HISS run on rhombohedral Mg2ScTaO6 [R3, #146], Sc-site Zr (Zr_Sc), 1 in every 4 substituted (remark: doubtful: the cell isn't fully relaxed) finished: calculated largest energy gap near the Fermi level = 6.295 eV, calculated energy of the lowest unoccupied state relative to the highest occupied state = 0.263 eV, total spin magnetic moment of the cell = 1 μ_B, maximum site-projected spin moment = 0.148 μ_B
HSE06 run on monoclinic BaMg2MnSe4 [P21/m, #11], neutral vacant Mn site (Va_Mn), 32 atoms per supercell (remark: doubtful: the moment doesn't fit the electron count, so bands are partly filled on this k-mesh) finished: calculated largest energy gap near the Fermi level = 1.922 eV, calculated energy of the lowest unoccupied state relative to the highest occupied state = 0.000 eV, total spin magnetic moment of the cell = 4 μ_B, maximum site-projected spin moment = 4.197 μ_B
PBEsol run on monoclinic Sr2MgTeO6 [C2/m, #12], Sr-site Lu (Lu_Sr), 1 in every 6 substituted finished: calculated largest energy gap near the Fermi level = 2.246 eV, calculated energy of the lowest unoccupied state relative to the highest occupied state = 0.000 eV
HSE06 run on scheelite-type calcium tungstate, W-site Sc (Sc_W), 1 in every 8 substituted finished: calculated largest energy gap near the Fermi level = 3.095 eV, calculated energy of the lowest unoccupied state relative to the highest occupied state = 1.136 eV, total spin magnetic moment of the cell = 3 μ_B, maximum site-projected spin moment = 0.653 μ_B
rVV10 run on HfZr4Se10 [C2/m] finished: calculated largest energy gap near the Fermi level = 0.249 eV, calculated energy of the lowest unoccupied state relative to the highest occupied state = 0.249 eV
HISS run on tetragonal LaCu2BiO2Te2 [P4mm, #99] finished: calculated largest energy gap near the Fermi level = 0.919 eV, calculated energy of the lowest unoccupied state relative to the highest occupied state = 0.919 eV
PBE0 run on rhombohedral Cd3ZnSTe3 [R3m, #160] finished: calculated largest energy gap near the Fermi level = 1.772 eV, calculated energy of the lowest unoccupied state relative to the highest occupied state = 1.772 eV
r²SCAN run on rhombohedral YCu3Se3 [R-3, #148], Cu-site Mg (Mg_Cu), 1 in every 12 substituted (remark: doubtful: the moment doesn't fit the electron count, so bands are partly filled on this k-mesh) finished: calculated largest energy gap near the Fermi level = 1.266 eV, calculated energy of the lowest unoccupied state relative to the highest occupied state = 0.000 eV [measured: undoped YCu3Se3 (trigonal, P-3): band gap 0.88 eV (thermal gap from conductivity)]